First-principles data

1. TiO<sub>2</sub>(101) (rutile structure) with an Os(0001) overlayer: r2SCAN+rVV10 (remark: this method failed a lab check: a work of adhesion's change between two substrates) work of separation 1.67 J m-2, work of adhesion (capped at twice the metal surface energy) 1.67 J m-2, θ<sub>c</sub> 123 degrees
2. Na(100)/V(100) interface: r2SCAN+rVV10 work of separation 0.980 J m-2, shortest nearest-neighbor distance across the interface 3.23 Å, ΔΦ (Na relative to V) -1.14 eV
3. C2/m CuAl(11-2) on P42/nmc HfO2(100): r2SCAN+rVV10 shortest nearest-neighbor distance across the interface 1.82 Å, interface dipole potential step ΔV 1.77 eV
4. FeNi(101) on a Mg<sub>2</sub>Sn(111) substrate: r2SCAN+rVV10 with HSE06 band edges (remark: this method failed a lab check: a barrier's change between two metals on one substrate) Schottky barrier to the conduction band -0.00200 eV, Schottky barrier to the valence band 0.0431 eV
5. WTa (Fd-3m, #227): DFT-r2SCAN magnetization M 0.00 μB/atom
6. CaTl/amorphous Al<sub>2</sub>O<sub>3</sub> gate stack: r2SCAN with HSE06 band edges (remark: a learned potential made the glass; doubtful) Schottky barrier to the valence band 4.99 eV
7. LiPb(11-20)/SrIn<sub>2</sub>P<sub>2</sub>(10-10) interface, lattice match 4: r2SCAN+rVV10 shortest nearest-neighbor distance across the interface 2.67 Å, interface dipole potential step ΔV 0.229 eV
8. I-43m Ca4Al6O13(100) on P63/mmc BaAgP(10-10): r2SCAN+rVV10 with HSE06 band edges valence band step from BaAgP to Ca<sub>4</sub>Al<sub>6</sub>O<sub>13</sub> -4.39 eV, conduction band step from BaAgP to Ca<sub>4</sub>Al<sub>6</sub>O<sub>13</sub> 0.474 eV
9. cubic ZnS(110)/LiZnN(110) heterointerface: r2SCAN+rVV10 with HSE06 band edges valence band step from LiZnN to ZnS -1.77 eV, conduction band step from LiZnN to ZnS -0.263 eV
10. Fm-3m Na2O(110) on P4mm BaTiO3(110), fit 2: r2SCAN+rVV10 work of separation 1.25 J m-2, shortest nearest-neighbor distance across the interface 2.04 Å, interface dipole potential step ΔV -2.99 eV
11. ScPt<sub>3</sub>(100)/RbCl(100) interface: r2SCAN+rVV10 (remark: this method failed a lab check: work of separation) work of separation 0.523 J m-2
12. Cmcm CrB(010) on R-3 MgTiO3(10-14): r2SCAN+rVV10 shortest nearest-neighbor distance across the interface 1.86 Å, interface dipole potential step ΔV 0.0567 eV
13. P4/mmm MnPt(101) on P212121 BaGeO3(001): r2SCAN+rVV10 shortest nearest-neighbor distance across the interface 2.19 Å, interface dipole potential step ΔV 3.59 eV
14. Au(110)/ZnSiAs<sub>2</sub>(101) interface: r2SCAN+rVV10 (remark: this method failed a lab check: work of separation) work of separation 1.33 J m-2
15. InAlP (In fraction 0.625)/In<sub>0.375</sub>Ga<sub>0.625</sub>As<sub>0.9375</sub>P<sub>0.0625</sub> (substrate: In<sub>0.375</sub>Ga<sub>0.625</sub>As(001)): HSE06 with spin–orbit coupling conduction band step from In<sub>0.625</sub>Al<sub>0.375</sub>P to In<sub>0.375</sub>Ga<sub>0.625</sub>As<sub>0.9375</sub>P<sub>0.0625</sub> -0.728 eV, valence band step from In<sub>0.375</sub>Ga<sub>0.625</sub>As<sub>0.9375</sub>P<sub>0.0625</sub> to In<sub>0.625</sub>Al<sub>0.375</sub>P -0.567 eV, computed energy gap of In<sub>0.625</sub>Al<sub>0.375</sub>P 2.08 eV, computed energy gap of In<sub>0.375</sub>Ga<sub>0.625</sub>As<sub>0.9375</sub>P<sub>0.0625</sub> 0.790 eV
16. TiSi<sub>2</sub>(010) (Cmcm)/TbN(100) interface: r2SCAN+rVV10 shortest nearest-neighbor distance across the interface 2.03 Å, interface dipole potential step ΔV 0.785 eV
17. monolayer WSSe (S side down) on Tl(0001): r2SCAN+rVV10 work of separation without relaxation 0.451 J m-2, out-of-plane spacing between the 2D layer and the electrode 3.14 Å, work function Φ of the contact 3.54 eV, vacuum level (VL) shift due to the added sheet 0.0307 eV
18. bilayer LaOBr: r2SCAN+rVV10 work of separation 0.401 J m-2, in-plane interlayer spring constant per unit area (k<sub>∥</sub>) 58.9 GPa/nm, gap between the layers' outermost nuclei 2.13 Å
19. Au(100)/Ba<sub>2</sub>CaWO<sub>6</sub>(001) interface: r2SCAN+rVV10 (remark: this method failed a lab check: work of separation) work of separation 0.975 J m-2
20. Ia-3d Y3Al5O12(110) on F-43m CdS(110): r2SCAN+rVV10 with HSE06 band edges valence band step from CdS to Y<sub>3</sub>Al<sub>5</sub>O<sub>12</sub> -1.62 eV, conduction band step from CdS to Y<sub>3</sub>Al<sub>5</sub>O<sub>12</sub> 2.52 eV
21. Immm V3B4(001) on Fddd Ag2SO4(001): r2SCAN+rVV10 (remark: this method failed a lab check: work of separation) work of separation 2.55 J m-2
22. LiC(112)/MoSe<sub>2</sub>(0001) interface, lattice match 2: r2SCAN+rVV10 work of separation 0.252 J m-2, shortest nearest-neighbor distance across the interface 3.09 Å, interface dipole potential step ΔV 0.0958 eV
23. Mg<sub>2</sub>Ge(110)/MgO(100) interface: r2SCAN+rVV10 work of separation 0.491 J m-2, shortest nearest-neighbor distance across the interface 2.10 Å, interface dipole potential step ΔV 1.27 eV
24. bilayer with Ca(OH)<sub>2</sub> on top of SnS: r2SCAN+rVV10 with HSE06 band edges (remark: this method failed a lab check: barrier for holes) valence band step from Ca(OH)<sub>2</sub> to SnS 1.19 eV
25. SiC(110) (F-43m)/Ge<sub>2</sub>Sb<sub>2</sub>Te<sub>5</sub>(0001) interface, lattice match 2: r2SCAN+rVV10 work of separation 0.571 J m-2, shortest nearest-neighbor distance across the interface 2.17 Å, interface dipole potential step ΔV 0.583 eV
26. SrO<sub>2</sub>(001)/Sc<sub>2</sub>S<sub>3</sub>(001) interface: r2SCAN+rVV10 work of separation 0.748 J m-2, shortest nearest-neighbor distance across the interface 2.07 Å, interface dipole potential step ΔV -1.60 eV
27. Ca<sub>4</sub>As<sub>2</sub>O(101)/RbHoS<sub>2</sub>(0001) interface: r2SCAN+rVV10 work of separation 0.797 J m-2, shortest nearest-neighbor distance across the interface 2.67 Å, interface dipole potential step ΔV 2.75 eV
28. Co<sub>2</sub>Si(100)/Y<sub>3</sub>GaO<sub>6</sub>(110) interface: r2SCAN+rVV10 shortest nearest-neighbor distance across the interface 1.84 Å, interface dipole potential step ΔV 1.53 eV
29. bilayer with BiOCl on top of BiOI: r2SCAN+rVV10 with HSE06 band edges conduction band step from BiOI to BiOCl 0.121 eV
30. TiAl(110) on a PbZrO<sub>3</sub>(100) substrate: r2SCAN+rVV10 with HSE06 band edges (remark: this method failed a lab check: a barrier's change between two metals on one substrate) Schottky barrier to the conduction band 1.66 eV, Schottky barrier to the valence band 1.87 eV
31. Pnma LaYO3(110) on P63/mmc InGaO3(0001): r2SCAN+rVV10 work of separation 3.02 J m-2, shortest nearest-neighbor distance across the interface 1.82 Å, interface dipole potential step ΔV -2.16 eV
32. BiScO<sub>3</sub>(010)/SrF<sub>2</sub>(110) heterointerface: r2SCAN+rVV10 with HSE06 band edges valence band step from SrF<sub>2</sub> to BiScO<sub>3</sub> 2.64 eV, conduction band step from SrF<sub>2</sub> to BiScO<sub>3</sub> -2.84 eV